First-principles data

* P at the coincidence interface of Rh(111) with Si-terminated 3C-SiC(111), one solute atom per 0.75 nm², matched at 4:3 surface cells, rotated by 30°, SiC strained by 0.7% and 0.7%: r2SCAN (remark: not checked against measurements; an idealized interface, with no sites tried inside the SiC; the conductor would break within itself first) fracture-surface segregation energy of a solute in Rh, from a bulk substitutional site to the Rh fracture surface, negative if bound -1.83 eV
* perovskite (SrTiO₃)_8 cell with 1 O missing and Zn occupying 1 of the Ti positions, lowest arrangement found, stress-free, space group P1, pseudocubic axes a ≤ b ≤ c: PBEsol (remark: not checked against measurements) a-axis lattice constant 3.881 Å, b lattice parameter 3.893 Å, unit-cell dimension c 3.909 Å, volume per formula unit 59.06 Å³, average M–X–M angle between connected octahedra 171.0 deg
* Mo [Im-3m], P trapped at a vacancy, P next to 14 Mo, including the vacancy's formation, P taken from P2 gas: r2SCAN+rVV10 on rescaled r2SCAN geometries (remark: not checked against measurements) solution energy E_sol excluding zero-point energy -1.11 eV, heat of solution with the ZPE correction calculated in r2SCAN -1.10 eV
* a-SiO₂ with 4.1 surface OH sites per nm², band of the N-C stretch of CH3 bonded to N (mixed with the C-C stretch of CH3 bonded to C; the 3rd highest in wavenumber of 3 such; 2 modes per cell) at the reacting site after the step O-H* + Hf(NEtMe)4 → O-Hf(NEtMe)3* + HNEtMe, 1.5 nm² cell: rev-vdW-DF2 (remark: one small patch, and a learned potential made the glass; the product may have lower forms) avg. bond length (stretching bonds) 1.471 Å
* dissociative ionization of gas-phase V(O)H by electron impact to give VO⁺ + H + 2e⁻: B2GP-PLYP-D3(BJ)//ωB97X-D3(BJ) (remark: not checked against measurements) thermodynamic threshold energy at 0 K 9.61 eV
* amorphous InGaZn₄O₇ with an amorphous Al₂O₃ overlayer, added C atom (bonded to 1 H at 1.09 Å and 4 Zn at 1.92 to 2.05 Å; 2.0 Å into the amorphous InGaZn4O7 from the interface) at C on O's site with added H (charge -1; 1.6 Å into the amorphous InGaZn4O7 from the interface) in a stack: r2SCAN ΔSCF on HSE06 geometries (remark: atoms' shifts narrowly missed their lab check; one small model of the interface; a lower structure may be missing) E_B(C 1s) with respect to the VBM of a-InGaZn₄O₇, calibrated with a single experimental peak 280.16 eV
* conversion of the ring species cyclo[CH₂CH₂CH₂CH₂CH]* to cyclo[CH₂CH₂CH₂CHCH]* with release of H* onto Ir(111): rev-vdW-DF2 (remark: this method missed its lab check) intrinsic activation energy of the surface step, from the adsorbed reactant 0.32 eV
* Si(100)(2×1)-H, one H atop each dimer atom, etch step F2(g) → 2 F (together on a further Si), with the surface's Si-Si and Si-H parted (the first reaction of F2 near the Si-Si dimer bond of (*Si)2(*SiH)SiF), 1.18 nm² cell: r2SCAN+rVV10 (remark: other bonds change too) zero-point correction to ΔE_r, infinitely separated reactants to product 0.07 eV
* bimolecular gas-phase addition step HCl + MoO₂Cl₂ → MoO(OH)Cl₃: ωB97X-D3(BJ) Hirshfeld partial charge on Mo in the reaction product 0.88 e
* bare Pnma-NiSi(010) (shortest cell edge along b), Cl atom (in Cl2Ge; bonded to Ge, and to Si of the surface) of reacted GeCl4 (split into Cl3Ge (on Ni and Si) and Cl (on Si)), coverage 0.89 per nm²: r2SCAN+rVV10 (remark: the thin slab distorts; the surface is metastable, as it has a lower form; other products may be lower) bond distance R(Cl–Ge) 2.60 Å, adsorbate–surface Cl–Si bond length 2.20 Å, vertical distance above the highest heavy atom of the adsorbate-free surface 2.2 Å
* one added water molecule (whole or as two hydroxyls) in amorphous In-Ga-Zn oxide (In:Ga:Zn = 1:4:1), at a site beside a void where it rests at charge 0 as a whole molecule, with O bonded to In at 2.24 Å: HISS (remark: a learned potential made the glass; not checked against measurements, and a related check on crystals missed; one site in one model) energy of the hydroxyl pair with respect to the undissociated molecule 0.08 eV
* alpha-Al2O3 [R-3c], Fe on Al's site, net spin 2 μB at charge +1 and 3 μB at charge 0, in a metastable form at charge 0: DD-r2SCAN (remark: a lower electronic state was found) ΔQ in the one-dimensional configuration coordinate diagram (+1/0) 1.35 amu^½ Å, maximum displacement of any atom between the q = +1 and q = 0 geometries 0.17 Å
* L12 Al3Sc [Pm-3m], Si on Al's site: r2SCAN (remark: not checked against measurements) lowest principal elastic dipole moment (positive sign: defect expands the lattice) -2.6 eV, middle principal value of the elastic dipole tensor P_ij (positive = expands the crystal) -2.6 eV, largest principal value of the elastic dipole tensor (positive for lattice expansion) -1.3 eV
* fragmentation of gaseous Co(CO)₂(NO)(NH₃) into Co(CO)₂(NH₃) and NO⁻ upon electron capture: r2SCAN-D4//ωB97X-D3(BJ) (remark: not checked against measurements) thermodynamic threshold energy at 0 K 2.27 eV
* O interstitial in amorphous In-Ga-O (In:Ga = 1:5), at a site where it rests at charge 0 as a peroxide ion, with O bonded to Ga at 1.88 Å, In at 2.13 Å, and O bonded to Ga at 1.86 Å, Fermi level at the conduction band minimum, against ½O2: HSE06 (remark: a learned potential made the glass; not checked against measurements, and a related check on crystals missed; a single hole may be bound too weakly; one site in one model) energy of formation for charge state -1 0.10 eV
* Si-O bond-breaking step in wet etching of Hf silicate by aqueous HF plus H₃O⁺ (cluster model Si(OH)₃-OHf(OH)₃), 3 further explicit waters, etchant at 1 mol/L, its parts already together, an alternative to the lowest path found, associative path: LC-ωPBE-D3(BJ)/SMD//B3LYP-D4 (remark: this method missed its lab check; the metal has fewer neighbors than in many solids, so may react far more easily than its film; the metal may hold too few waters; forms with a further bridge, which can be much lower, were left out) maximum Gibbs energy rise from the reactants or any minimum to a later transition state at 25 °C 71.4 kJ/mol